Computed values

Compound	Case	Theory	Remark	Zn 1s BE shift (initial state only) vs. mean Zn BE of the defect-free film [eV]	Zn 1s BE shift (initial state only, same atom, defective minus pristine) [eV]
amorphous InGaZnO4 (a-InGaZnO4)	Zn atom (bonded to 5 O; 3.69 Å from the defect) at an O vacancy holding two H (charge +2; as one H on metal and a hydroxyl; the missing O was bonded to 3 In and 1 Ga; nearest metals In at 2.1 Å, In at 2.2 Å, Ga at 2.3 Å, In at 2.4 Å and Ga at 3.4 Å)	DFT-r2SCAN	not checked against measurements; a learned potential made the glass; without the cell's charged background, about 0.2 eV higher per unit of positive charge; with the core hole its sign may differ	0.11	0.19